With r2SCAN meta-GGA, we obtain for Fe2Pt3Al intermetallic in Cmmm (alternating spin-up and spin-down (100) planes) (remark: doubtful: it includes the strain energy of another functional's geometry) an energy relative to the ferromagnetically initialized state of 277.4 meV per Fe atom. Calculations on SnGeSi4C4 in Cm (-3.6% biaxial strain in the (010) plane) with TASK yield an average DOS within approximately ±0.2 eV of the Fermi level of 0.042 states/eV per atom. With GGA-PBEsol, we obtain for AuGa in Pnma an average DOS within approximately ±0.2 eV of the Fermi level of 0.228 states/eV per atom. Calculations on Cd2Zn3Ga3 in R32 (+3% biaxial strain in the (0001) plane) with rMS-RPBEl (remark: doubtful) yield an average DOS within approximately ±0.2 eV of the Fermi level of 0.357 states/eV per atom. With r2SCAN+D3(BJ), we obtain for C5H4N2O3Te2 in P-1 (remark: doubtful) a harmonic average of the effective mass of holes over crystal directions of 2.272 m_e. With vdW-DF-cx, we obtain for Fe4PtPdNi2 intermetallic in Cmmm (external pressure of 10 GPa) an average DOS within approximately ±0.2 eV of the Fermi level of 0.609 states/eV per atom, a spin polarisation near the Fermi level of -34.88 % and a highest spin moment of any atom of 2.619 μB. With GGA-PBEsol, we obtain for MnAu4Mg3 intermetallic in I4/mmm (+1.5% (001) biaxial strain) a cell length a of 4.627 Å, a unit cell dimension c of 12.63 Å, a theoretical density of 11.24 g/cm³, an avg. NN distance rNN of 2.784 Å, a minimum distance from Au to its nearest neighbors of 2.777 Å and a largest Au–ligand distance in the first coordination shell of 3.272 Å. Calculations on Ta2Te8ICl in C2 with HSE06+D3(BJ) yield a calculated smallest valence-to-conduction band gap at the same k-point of 0.704 eV.